crystal & space group & case & theory & formation enthalpy [eV per atom] \\
\hline
ordered Mg$_{0.5}$Zn$_{0.5}$O & Pmm2, orthorhombic & Pmm2 configuration & SevenNet-l3i5 (machine-learned potential) & -2.0 \\
SnGe & P3m1 & - & PET-OMat-S (machine-learned potential) & 0.1 \\